DFT results

| compound | space group | case | functional | remark | volume [Å³/atom] |
|---|---|---|---|---|---|
| monoclinic WTi3Si2V2 | Pm | - | MACE-MPA-0 (machine-learned potential) | doubtful | 14.7 |
| monoclinic Co2PtNiSi4 | Pm | biaxially strained by -3% in the (001) plane | DFT-PBEsol | - | 12.0 |
| HgZnS2 | P3m1 | -1% biaxial strain in the (10-10) plane | DFT-PBEsol | - | 22.0 |
| GeSi3O8 | C2 | - | LDA+U | - | 12.3 |